DFT results

Formula  Symmetry  System  Theory  Theoretical bandgap [eV]
RuNi3Si8  C2/m, No. 12  at 4.5 gigapascals  PBE  0.0